When CdZn3S4 (cadmium zinc sulfide) (space group #6) is calculated with DFT (PBEsol), the density is 4.426 g/cm³, the mean distance to the nearest neighbour is 2.339 Å, the lattice constant a is 6.340 Å, the lattice constant b is 3.850 Å, the lattice constant c is 6.715 Å and the β of the conventional cell is 90.10 °.